- Ag₂GaAl₂ intermetallic [R3̄m]: DFT-r2SCAN bare intraband plasma frequency ħω_p 7.48 eV, smallest eigenvalue of the unscreened plasma frequency tensor 6.23 eV, lowest-energy plasmon 11.98 eV, Q_LSP (−ε′/ε″) at 633 nm 0.97, solar energy absorption of an opaque layer 19 %, luminous transmittance of a 10 nm thick film 11 %
- Ru₂AlSn intermetallic [P4/mmm]: DFT-r2SCAN bare intraband plasma frequency ħω_p 5.92 eV, lowest-energy plasmon 20.46 eV, solar energy absorption of an opaque layer 47 %, luminous transmittance of a 10 nm thick film 33 %, spectral width of the hyperbolic regime 0.00 eV, avg. Im ε_inter for λ from 800 to 2500 nm 5.9
- CaCuZn intermetallic [C2/m]: DFT-r2SCAN bare intraband plasma frequency ħω_p 4.94 eV, smallest eigenvalue of the unscreened plasma frequency tensor 4.08 eV, lowest-energy plasmon 11.51 eV, Q_LSP (−ε′/ε″) at 633 nm 0.69, solar energy absorption of an opaque layer 29 %, luminous transmittance of a 10 nm thick film 29 %
- Co₂CrGe (cobalt chromium germanide) [P4/mmm]: DFT-r2SCAN bare intraband plasma frequency ħω_p 3.32 eV, smallest eigenvalue of the unscreened plasma frequency tensor 2.79 eV, lowest-energy plasmon 19.35 eV, solar energy absorption of an opaque layer 48 %, luminous transmittance of a 10 nm thick film 19 %, spectral width of the hyperbolic regime 0.00 eV
- FeNi4Rh [P6/mmm]: DFT-r2SCAN bare intraband plasma frequency ħω_p 4.72 eV, smallest eigenvalue of the unscreened plasma frequency tensor 4.50 eV, lowest-energy plasmon 8.94 eV, Q_LSP (−ε′/ε″) at 633 nm 0.36, solar energy absorption of an opaque layer 32 %, luminous transmittance of a 10 nm thick film 14 %
- Sr₄CuFe₃O₁₂ (strontium copper iron oxide) [Im3̄m]: r2SCAN+U bare intraband plasma frequency ħω_p 3.16 eV, solar energy absorption of an opaque layer 60 %, luminous transmittance of a 10 nm thick film 63 %, avg. Im ε_inter for λ from 800 to 2500 nm 7.7
- La₂Pd₃CuGa₄ intermetallic [P4̄m2]: DFT-r2SCAN bare intraband plasma frequency ħω_p 4.51 eV, smallest eigenvalue of the unscreened plasma frequency tensor 3.32 eV, lowest-energy plasmon 12.62 eV, Q_LSP (−ε′/ε″) at 633 nm 0.76, solar energy absorption of an opaque layer 34 %, luminous transmittance of a 10 nm thick film 36 %
- HfPd12Al3 [P4/mmm]: DFT-r2SCAN bare intraband plasma frequency ħω_p 3.79 eV, smallest eigenvalue of the unscreened plasma frequency tensor 2.81 eV, solar energy absorption of an opaque layer 41 %, luminous transmittance of a 10 nm thick film 13 %, spectral width of the hyperbolic regime 0.00 eV, avg. Im ε_inter for λ from 800 to 2500 nm 30
- Nb₃Rh₃Pd₂ intermetallic [Pmmm]: DFT-r2SCAN bare intraband plasma frequency ħω_p 4.46 eV, smallest eigenvalue of the unscreened plasma frequency tensor 3.54 eV, lowest-energy plasmon 9.79 eV, Q_LSP (−ε′/ε″) at 633 nm 0.16, solar energy absorption of an opaque layer 34 %, luminous transmittance of a 10 nm thick film 12 %
- RhPt₂Ge₄ (rhodium platinum germanide) [R3̄m]: DFT-r2SCAN bare intraband plasma frequency ħω_p 5.99 eV, smallest eigenvalue of the unscreened plasma frequency tensor 4.56 eV, lowest-energy plasmon 17.84 eV, Q_LSP (−ε′/ε″) at 633 nm 0.29, solar energy absorption of an opaque layer 38 %, luminous transmittance of a 10 nm thick film 30 %
- La₂MgNi₄As₃ (lanthanum magnesium nickel arsenide) [P4̄m2]: DFT-r2SCAN bare intraband plasma frequency ħω_p 3.29 eV, smallest eigenvalue of the unscreened plasma frequency tensor 2.80 eV, lowest-energy plasmon 15.21 eV, solar energy absorption of an opaque layer 50 %, luminous transmittance of a 10 nm thick film 29 %, spectral width of the hyperbolic regime 0.00 eV
- Ta₂IrTe₆ (tantalum iridium telluride) [C2/m]: r2SCAN+rVV10 bare intraband plasma frequency ħω_p 2.88 eV, smallest eigenvalue of the unscreened plasma frequency tensor 1.71 eV, lowest-energy plasmon 18.74 eV, solar energy absorption of an opaque layer 56 %, luminous transmittance of a 10 nm thick film 46 %, spectral width of the hyperbolic regime 0.00 eV
- Mg₂Pd₂Al₃ intermetallic [C2/m]: DFT-r2SCAN bare intraband plasma frequency ħω_p 5.59 eV, smallest eigenvalue of the unscreened plasma frequency tensor 4.14 eV, lowest-energy plasmon 15.62 eV, Q_LSP (−ε′/ε″) at 633 nm 0.19, solar energy absorption of an opaque layer 34 %, luminous transmittance of a 10 nm thick film 22 %
- Sc₆CuGa₅ intermetallic [Cmmm]: DFT-r2SCAN bare intraband plasma frequency ħω_p 2.87 eV, smallest eigenvalue of the unscreened plasma frequency tensor 2.81 eV, lowest-energy plasmon 14.07 eV, solar energy absorption of an opaque layer 45 %, luminous transmittance of a 10 nm thick film 21 %, spectral width of the hyperbolic regime 0.00 eV
- Cu₂GeTe₄ [I4̄2m]: r2SCAN+rVV10 bare intraband plasma frequency ħω_p 3.62 eV, smallest eigenvalue of the unscreened plasma frequency tensor 3.44 eV, lowest-energy plasmon 16.41 eV, solar energy absorption of an opaque layer 55 %, luminous transmittance of a 10 nm thick film 64 %, spectral width of the hyperbolic regime 0.00 eV
- Ti₄IrAl intermetallic [C2/m]: DFT-r2SCAN bare intraband plasma frequency ħω_p 3.17 eV, smallest eigenvalue of the unscreened plasma frequency tensor 2.19 eV, lowest-energy plasmon 16.00 eV, solar energy absorption of an opaque layer 42 %, luminous transmittance of a 10 nm thick film 17 %, spectral width of the hyperbolic regime 0.00 eV
- Y₃PdGa₃Ge₂ (yttrium palladium gallium germanide) [P6̄2m]: DFT-r2SCAN bare intraband plasma frequency ħω_p 3.44 eV, lowest-energy plasmon 14.73 eV, solar energy absorption of an opaque layer 46 %, luminous transmittance of a 10 nm thick film 20 %, spectral width of the hyperbolic regime 0.00 eV, avg. Im ε_inter for λ from 800 to 2500 nm 24
- CaCu3Ga2 [Cmcm]: DFT-r2SCAN bare intraband plasma frequency ħω_p 4.28 eV, smallest eigenvalue of the unscreened plasma frequency tensor 4.08 eV, lowest-energy plasmon 12.65 eV, Q_LSP (−ε′/ε″) at 633 nm 0.57, solar energy absorption of an opaque layer 36 %, luminous transmittance of a 10 nm thick film 29 %
- V4Ru5Cu [P4/mmm]: DFT-r2SCAN bare intraband plasma frequency ħω_p 3.70 eV, smallest eigenvalue of the unscreened plasma frequency tensor 2.28 eV, lowest-energy plasmon 11.03 eV, solar energy absorption of an opaque layer 36 %, luminous transmittance of a 10 nm thick film 8 %, spectral width of the hyperbolic regime 0.00 eV
- Y2InS [R3m]: r2SCAN+rVV10 bare intraband plasma frequency ħω_p 3.53 eV, smallest eigenvalue of the unscreened plasma frequency tensor 2.51 eV, lowest-energy plasmon 13.03 eV, Q_LSP (−ε′/ε″) at 633 nm 0.03, solar energy absorption of an opaque layer 47 %, luminous transmittance of a 10 nm thick film 31 %
- CaMg₂Pd₂Sn₂ intermetallic [R3̄m]: DFT-r2SCAN bare intraband plasma frequency ħω_p 4.72 eV, smallest eigenvalue of the unscreened plasma frequency tensor 2.78 eV, lowest-energy plasmon 13.40 eV, Q_LSP (−ε′/ε″) at 633 nm 1.1, solar energy absorption of an opaque layer 38 %, luminous transmittance of a 10 nm thick film 60 %
- Pt₄AuSe₈ (platinum gold selenide) [F4̄3m]: DFT-r2SCAN bare intraband plasma frequency ħω_p 2.39 eV, lowest-energy plasmon 4.38 eV, width of the transparency window above the plasmon 0.00 eV, solar energy absorption of an opaque layer 58 %, luminous transmittance of a 10 nm thick film 28 %, avg. Im ε_inter for λ from 800 to 2500 nm 7.5
- BaRhSn intermetallic [P2₁/c]: DFT-r2SCAN bare intraband plasma frequency ħω_p 1.98 eV, smallest eigenvalue of the unscreened plasma frequency tensor 1.56 eV, lowest-energy plasmon 10.70 eV, solar energy absorption of an opaque layer 51 %, luminous transmittance of a 10 nm thick film 37 %, spectral width of the hyperbolic regime 0.00 eV
- HfRu₄Sn₃ intermetallic [I4/mmm]: DFT-r2SCAN bare intraband plasma frequency ħω_p 2.51 eV, smallest eigenvalue of the unscreened plasma frequency tensor 2.09 eV, lowest-energy plasmon 19.56 eV, solar energy absorption of an opaque layer 52 %, luminous transmittance of a 10 nm thick film 23 %, spectral width of the hyperbolic regime 0.00 eV